{"formula": "NaRhS2", "sg": "P-3m1", "xc": "r²SCAN", "ρ [g/cm^3]": 4.44, "formation energy with respect to competing phases [meV/atom]": -72, "cohesive energy [eV/atom]": 4.05}
{"formula": "FrSbS3", "sg": "P21", "xc": "r2SCAN+rVV10", "enthalpy of formation [eV/atom]": -0.66}
{"formula": "AgCd2AlS4", "sg": "I-42m", "case": "sulfur vacancy defect (Vac_S)", "xc": "the study of a defect in DD-RSH-CAM (with r2SCAN's lattice and size correction)", "DD-RSH-CAM donor transition level below the conduction band minimum [eV]": 1.53, "defect acceptor level above the VBM (DD-RSH-CAM) [eV]": 3.14, "energy distance from the anion vacancy's deepest charge transition level to the closer band edge with the DD-RSH-CAM hybrid functional [eV]": 1.53}
{"formula": "Mn4ScN5", "sg": "I4/m", "case": "neutral nitrogen vacancy defect (Vac_N)", "xc": "r²SCAN", "vacancy-induced change in total magnetic moment [μ_B]": 0.34}
{"formula": "AgCu9Be5Si5Te20(122)", "sg": "I-4", "xc": "r2SCAN+rVV10", "remark": "may be polar", "γ_surf [J/m^2]": 0.56}
{"formula": "TiTaB2", "sg": "Cmcm", "xc": "r²SCAN", "bulk modulus B0 [GPa]": 260}
{"formula": "LiMoO3", "sg": "R3c", "xc": "r²SCAN", "enthalpy of formation [eV/atom]": -2.19}
{"formula": "Ta4Mo3Te14", "sg": "P-62c", "xc": "r2SCAN+rVV10", "maximum magnetic moment on an individual atom [μ_B]": 0.42, "μ0M [T]": 0.00, "lowest energy among non-FM spin configurations, referenced to FM [meV per magnetic atom]": -3}
{"formula": "CsNdTe2", "sg": "R-3m", "case": "tellurium vacancy defect (Vac_Te)", "xc": "a hydrogen-like model (on r2SCAN's band mass)", "remark": "a hydrogen-like estimate; 4f levels left out", "depth of the defect donor level from the conduction band edge (HSE06 hybrid functional) [eV]": 0.04, "distance of the deepest charge transition level from the closer band edge, calculated with HSE06 [eV]": 0.17}
{"formula": "Mg3Ga2W4O18", "sg": "P321", "case": "nonmagnetic calculation", "xc": "r²SCAN", "ρ [g/cm^3]": 6.98, "cohesive energy [eV/atom]": 5.86}
{"formula": "BaBON", "sg": "R-3c", "xc": "HSE", "calculated min. direct gap [eV]": 4.10, "calculated band gap including spin-orbit coupling [eV]": 4.04, "ρ [g/cm^3]": 4.92, "formation energy with respect to competing phases [meV/atom]": 52}
{"formula": "Ti4WC4N", "sg": "C2/m", "xc": "r²SCAN", "shear modulus [GPa]": 215, "elastic modulus [GPa]": 520}
{"formula": "NaSi3As3", "sg": "P6_3/m", "xc": "HSE", "calculated band-gap energy [eV]": 1.56}
{"formula": "CsAgHfSe2S", "sg": "P21/m", "xc": "DD-RSH-CAM with spin-orbit coupling", "calculated band-gap energy [eV]": 1.76}
{"formula": "CuAl2PN4", "sg": "Pnma", "case": "(210) surface", "xc": "r²SCAN", "γ_surf [J/m^2]": 1.75}
{"formula": "GaAs3O9", "sg": "C2/c", "xc": "r2SCAN+U", "enthalpy of formation [eV/atom]": -1.47}
{"formula": "Gd4Cr4SiO20", "sg": "I4_1/a", "xc": "r²SCAN", "enthalpy of formation [eV/atom]": -2.67}
{"formula": "WMo2Ni3Pd3", "sg": "Pmmn", "xc": "r²SCAN", "bulk modulus B0 [GPa]": 251}
{"formula": "Ca2Si3O8(102)", "sg": "P2_1/c", "xc": "r²SCAN", "ionization potential (IP) [eV]": 4.87}
{"formula": "Na5Cu5O6F2", "sg": "P2_1/m", "xc": "r²SCAN", "remark": "the magnetic order is undecided", "maximum magnetic moment on an individual atom [μ_B]": 0.60, "μ0M [T]": 0.11, "magnitude of the spin polarisation of the Fermi-level density of states [%]": 82, "lowest energy among non-FM spin configurations, referenced to FM [meV per magnetic atom]": 0.0}
{"formula": "Ag3TiCl6", "sg": "P-31c", "xc": "r²SCAN", "enthalpy of formation [eV/atom]": -1.14}
{"formula": "Li2Ca2SiTe", "sg": "Pmc2_1", "xc": "r2SCAN+rVV10", "shear modulus [GPa]": 27, "elastic modulus [GPa]": 65}
{"formula": "hafnium oxysulfide", "sg": "P4/nmm", "xc": "r2SCAN+rVV10", "total magnetic moment per atom [μB/atom]": 0.00}
{"formula": "Ta35WN18(110)", "sg": "Cm", "xc": "r²SCAN", "γ_surf [J/m^2]": 2.92}